First-principles data

When W₇Tc₂Si [P4/mmm, no. 123] (face: (1 1 0), element: Si) is calculated with r2SCAN, the γ_(110) for the most stable termination is 3.06 J m-2, the work function Φ of the (110) surface (lowest-energy termination) is 4.80 eV and the percentage of Si in a plan view of the (110) surface is 10 %.